DFT results

revPBE run on t-hafnia (100), 7.1 Å thick film finished: E_vac − E_VBM = 5.88 eV
DFT-PBEsol run on ordered Sn0.5Si0.5O2 [Fmmm, no. 69] finished: average electron effective mass = 0.52 m_e
DFT-PBE run on indium monotelluride (101) [I4/mcm, no. 140], 8.1 Å thick film finished: E_vac − E_VBM = 4.22 eV
PET-OMAD-S (machine-learned potential) run on ordered AgAl0.75In0.25 [P-6m2, no. 187] finished: volume = 17.0 Å³ per atom
DFT-PBEsol run on TaNb2N5 [Cmc21, no. 36] finished: volume = 12.7 Å³ per atom
DFT-PBEsol run on InGa2Al3N6 [Cm, no. 8], N-site O (next to 1 Al, 1 Ga and 2 In), 1-in-18 replacement finished: computed largest gap near EF = 1.861 eV, computed gap between the highest occupied and lowest unoccupied levels = 0.000 eV
SevenNet-0+D3(BJ) (machine-learned potential) run on spinel cadmium aluminate [Fd-3m, no. 227], neutral H interstitial, 28-atom supercell, elemental reference states finished: defect formation enthalpy ΔHf = 1.64 eV
DFT-PBEsol run on ordered Al0.2In0.2Sc0.6N [Imm2, no. 44] finished: D_calc = 5.255 g/cm3, mean nearest-neighbour (NN) spacing = 2.164 angstrom, cell length a = 3.139 angstrom, cell parameter along the b axis = 4.475 angstrom, cell length c = 15.60 angstrom, average distance from Al to its 6 nearest neighbors = 2.159 angstrom
HSE06@PBE run on rhombohedral bismuth(III) selenide [R-3m, no. 166], nanosheet, 1L finished: E_vac − E_VBM = 6.26 eV
PBE+D3(BJ) run on SnPbI4 [P2/m] finished: Γ-point frequency of the computational cell's topmost phonon branch = 128.8 cm^-1, ΔE_mix vs. P-3m1 PbI2 and P-3m1 SnI2 = 0.399 meV/atom
DFT-r2SCAN run on GaAl2BAs4 [Cm, no. 8], neutral vacancy on the Al sublattice (site 2 of 2), periodic cell with 32 atoms (remark: doubtful) finished: total spin magnetic moment of the cell = 1 μB
DFT-r2SCAN run on BaCu2As2, (101)-cut slab, around 8 Å in thickness, indices relative to the ordered structure's axes finished: computed band gap = 0.00 eV
DFT-r2SCAN run on Al4PAs3 [Pmm2], neutral Al-on-P antisite, under -2.4% of biaxial strain in the (001) plane, 32-atom cell finished: computed largest gap near EF = 0.233 eV, computed gap between the highest occupied and lowest unoccupied levels = 0.000 eV
rigid-ion Morse (force field) run on gamma-nickel(II) orthosilicate finished: Γ-point frequency of the computational cell's topmost phonon branch = 891.9 cm^-1
DFT-PBEsol run on NbWMoSi6 [Fmm2, no. 42], neutral B interstitial, periodic cell with 27 atoms finished: N(E) within ~0.4 eV of EF = 0.176 states/eV per atom
revPBE+D3(BJ) run on As2Se3 [C2/m], sheet, 1 layer finished: E_vac − E_VBM = 5.00 eV